[MEAM (force field)] Mn₃Fe₅ (Im3̄m): minimum optical phonon frequency ω_min at the Γ point (imaginary modes negative) = 99.73 1/cm
[WC] Ba₃TaTi₂O₉ (P4/mmm): DOS within ~0.4 eV of EF = 0.186 states/eV per atom
[PET-OMat-S (machine-learned potential)] MnFe₂Al (I4/mmm), -1% (100) biaxial strain: atomic volume = 11.3 A^3/atom
[HSE06@PBE] In₂AlGaO₆ (Cm), -1.5% (100) biaxial strain: calculated band gap = 3.90 eV